Si0.5Ge0.5(100)-(2×1), with one F on each dimer atom, etch step (*Ge)(*GeF)(*Si)SiF + F(g) → (*Ge)(*GeF)SiF2 + *Si• (F• breaking the Si-Si back bond), at a site where one Si atom starts bonded to F at 1.59, Si at 2.36, Ge at 2.39, Ge at 2.47 Å, 1.22 nm² cell; r²SCAN+rVV10 (remark: its electronic state is in doubt; one random arrangement of the alloy; the etchant has already bound at the start; the saddle may be that of another motion); Si-F separation at the saddle point (bond formed in the reaction): 2.15 Å; Si-Si distance at the transition state, a bond that the reaction breaks: 2.40 Å; lower bound on the magnitude of the transition-state imaginary frequency: 192 1/cm